Simulation summary

We ran DD-PBE0 on HSE06 geometries on Tc on Zr's site in monoclinic ZrO2 in P21/c (charge 0, spin 3/2, about C1 symmetry, nucleus: Zr with 7 O at 2.05 to 2.26 Å, 3.19 Å from the atom with the most spin) (remark: hardly checked against measurements for such a metal; the isotropic part lacks core polarization) and found that its Zr-91 spin-dipolar hyperfine constant A_dip (A∥ = A_iso + 2A_dip) is -0.61 MHz.

We ran PBEsol on HSE06 geometries on Ta substituting for Hf next to La substituting for Zr in ordered Hf0.5Zr0.5O2 in Pc (polar orthorhombic phase, Hf and Zr in alternate (001) planes, charge +1, spin 1/2, about C1 symmetry, nucleus: Zr with 7 O at 2.02 to 2.27 Å, 2.12 Å from the atom with the most spin) (remark: a lower, rearranged state exists; the isotropic part lacks core polarization) and found that its Zr-91 spin-dipolar hyperfine constant A_dip (A∥ = A_iso + 2A_dip) is -0.99 MHz.